| Compound | Space group | Method | Result |
|---|---|---|---|
| As2NaO8Pa | I-4m2, No. 119 | DFT-r2SCAN | hole effective mass in the ab plane 4.6 m_0; hole eff. mass (c direction) 4.9 m_0 |
| C4H7ONICl | P-1, No. 2 | r²SCAN+rVV10 | effective hole mass 16° away from the [1−1−1] direction 1.2 m_0; hole effective mass at 34° from the normal to the bc plane 4.1 m_0; effective hole mass 8° away from the [01−1] direction 13 m_0 |
| PtSeS | R-3m | r²SCAN+rVV10 | hole effective mass in the ab plane 0.84 m_0; hole eff. mass (c direction) 1.5 m_0 |
| AgCrF6 | P-1 | r²SCAN+U | hole effective mass at 5° from the normal to the ac plane 4.3 m_0; effective mass of holes at 6° to the a-axis 6.5 m_0; hole effective mass at 5° from the c axis 8.6 m_0 |
| Cd2K2O6Po | C2/m, No. 12 | DFT-r2SCAN | effective mass of holes in the b direction 3.2 m_0; hole effective mass at 8° from the normal to the bc plane 7.9 m_0; hole effective mass at 8° from the c axis 33 m_0 |
| Ni2O8Se3 | C2/c, No. 15 | r²SCAN+U | m_h at 4° to the (001) plane normal 7.2 m_0; effective mass of holes at 4° to the a-axis 10 m_0; effective mass of holes in the b direction 15 m_0 |
| AuKPuS3 | Cmcm, No. 63 | r²SCAN+rVV10 | hole eff. mass (c direction) 0.64 m_0; a-axis hole effective mass 3.1 m_0 |
| CaK2P2Zn | Ibam, No. 72 | r²SCAN+rVV10 | a-axis hole effective mass 0.58 m_0; hole eff. mass (c direction) 2.0 m_0; effective mass of holes in the b direction 3.6 m_0 |